Calculated properties

| Formula | Symmetry | System | Method | Remark | Result |
|---|---|---|---|---|---|
| layered perovskite potassium tetrafluoronickelate(II) | - | - | r²SCAN+U and HSE06 | - | highest polar longitudinal frequency 512 cm-1 |
| orthorhombic copper selenophosphate | Pmn2<sub>1</sub>, No. 31 | evaluated at temperature T = 300 K | r²SCAN | - | lattice thermal conductivity (a) 2.9 W/(m K); lattice thermal conductivity (b) 2.7 W/(m K); lattice thermal conductivity (c) 3.4 W/(m K) |
| triclinic copper(II) arsenate | P-1, No. 2 | evaluated at temperature T = 300 K | r²SCAN | - | median free path (heat carriers) 31 nm; median speed (heat carriers) 2.8 km/s; median lifetime (heat carriers) 11 ps |
| monoclinic lanthanum oxyorthosilicate | C2/c, No. 15 | - | r²SCAN | - | strongest infrared line 923 cm-1; strongest infrared line's intensity 540 km/mol; total infrared intensity 6912 km/mol; highest polar longitudinal frequency 1000 cm-1 |
| monoclinic cadmium zinc oxide (CdZn<sub>2</sub>O<sub>3</sub>) | Cc, No. 9 | - | r²SCAN | - | strongest infrared line 370 cm-1; strongest infrared line's intensity 1051 km/mol; total infrared intensity 3247 km/mol; highest polar longitudinal frequency 543 cm-1 |
| monoclinic strontium ruthenium oxide (Sr<sub>7</sub>Ru<sub>4</sub>O<sub>19</sub>) | C2/m, No. 12 | evaluated at temperature T = 300 K | r²SCAN | - | cubic forces at classical thermal displacements percent of harmonic 18; four phonon percent of heat carrying phonons scattering 15; tunnelling percent of conductivity 34 |
| triclinic copper scandium tungsten oxide (CuScW<sub>2</sub>O<sub>8</sub>) | P-1, No. 2 | CB electrons | HSE06 + SOC | - | Seebeck coefficient at 600 K (doping 1e+18 per cm³) -738 μV/K; Seebeck coefficient at 600 K (doping 1e+19 per cm³) -540 μV/K; Seebeck coefficient at 600 K (doping 1e+20 per cm³) -343 μV/K; Seebeck coefficient at 600 K (doping 1e+21 per cm³) -158 μV/K |
| trigonal strontium cobalt fluoride (SrCo<sub>2</sub>F<sub>6</sub>) | P-31m, No. 162 | - | r²SCAN+U | - | percent change of axes for 1 percent of volume (a) 0.22; percent change of axes for 1 percent of volume (c) 0.56 |
| rhombohedral thallium bismuth telluride | R-3m, No. 166 | - | r²SCAN + SOC | The undoped crystal's own electrons and holes change the coefficient by 10 μV/K or more up to 10¹⁹ per cm³ at 300 K, up to 10¹⁹ at 600 K and up to 10²⁰ at 900 K, and the second set's often at heavier doping and lower temperature too. Those values, of which some even have their sign reversed, hang on the gap, and on giving electrons and holes the same relaxation time. r2SCAN usually makes a gap too narrow. HSE06 gives these bands a gap of 0.05 eV | undoped conductivity over relaxation time (300 K) 0.67 ×10¹⁸ per Ω m s; undoped conductivity over relaxation time (600 K) 3.4 ×10¹⁸ per Ω m s; undoped conductivity over relaxation time (900 K) 8.1 ×10¹⁸ per Ω m s |
| orthorhombic cesium silver neptunium sulfide (CsAgNpS<sub>3</sub>) | Cmcm, No. 63 | - | r²SCAN+rVV10 and HSE06 | - | electronic permittivity 5.40; ionic permittivity 5.07; refractive index 2.32; birefringence 0.487; reflectance below the gap 0.159; electronic polarisability 23.0 Å³ per formula unit |
| orthorhombic scandium zirconium nitride (Sc<sub>3</sub>ZrN<sub>4</sub>) | Cmmm, No. 65 | - | r²SCAN | - | mean on site force constant (Sc) 225 N/m; mean on site force constant (Zr) 283 N/m; mean on site force constant (N) 200 N/m |
| AgCNH2S2 | I-42d | holes | r²SCAN + SOC | - | Seebeck coefficient at 900 K (doping 1e+18 per cm³) 814 μV/K; Seebeck coefficient at 900 K (doping 1e+19 per cm³) 615 μV/K; Seebeck coefficient at 900 K (doping 1e+20 per cm³) 417 μV/K; Seebeck coefficient at 900 K (doping 1e+21 per cm³) 217 μV/K |
| triclinic BaFe<sub>2</sub>O<sub>8</sub>P<sub>2</sub> | P1, No. 1 | evaluated at temperature T = 600 K | r²SCAN+U | - | median free path (heat carriers) 4.9 nm; median speed (heat carriers) 2.6 km/s; median lifetime (heat carriers) 2.0 ps |
| orthorhombic calcium ruthenium nitride (Ca<sub>6</sub>RuN<sub>5</sub>) | Cmcm, No. 63 | - | r²SCAN | without LO-TO splitting | top optical phonon 779 cm-1 |
| monoclinic BiS<sub>3</sub>Sb<sub>3</sub>Te<sub>3</sub> | Cm, No. 8 | CB electrons | HSE06 + SOC | - | Seebeck coefficient at 900 K (doping 1e+18 per cm³) -93 μV/K; Seebeck coefficient at 900 K (doping 1e+19 per cm³) -236 μV/K; Seebeck coefficient at 900 K (doping 1e+20 per cm³) -138 μV/K |
| coesite (silica) | - | - | r²SCAN | - | nearest neighbours (Si–O) 1.60 Å |